First-principles data

α-VIr(100) slab by r2SCAN -> surface energy σ 3.0 J m-2